First-principles data

bare TiN(100) surface, surface N atom (bonded to 5 Ti, and to Mo of the adsorbate; 0.1 Å below the adsorbate-free surface's top heavy atom) beside the adsorbed product of the step MoO2Cl* → MoO2* + Cl* (earlier: MoO2Cl2 dissociates at its bond to Cl), coverage 0.86 × 10¹⁴ cm⁻² by r²SCAN+rVV10 (remark: the product may have lower forms) -> minimum N–Ti bond length 1.98 angstrom, N-Ti bond length (max) 2.26 angstrom, r(N_surf–Mo_ads) 1.90 angstrom